NdLaBr4, sheet, +6% biaxial strain in its plane | GGA-PBEsol | maximum local spin moment 3.466 Bohr magnetons | E_strained − E_unstrained 60.67 meV/atom | average in-plane stress (tensile positive) 3.297 N/m
CaMn₄O₉ in P4/n | PBE+U | maximum local spin moment 3.350 Bohr magnetons
Ca₂FeGe₂O₇ in P4̄2₁m | PBE+U | maximum local spin moment 3.710 Bohr magnetons
Br₄FeRb in P4/mmm | r2SCAN meta-GGA | maximum local spin moment 3.753 Bohr magnetons